Within TASK, Al$_2$GaBaLiN$_4$ (#84) is found to have a TASK-calculated energy separation between the lowest direct gap and the fundamental gap of 0.05 eV.

TiAlLaCaO$_6$ (#7) was studied in TASK, where its TASK-calculated energy separation between the lowest direct gap and the fundamental gap equals 0.03 eV.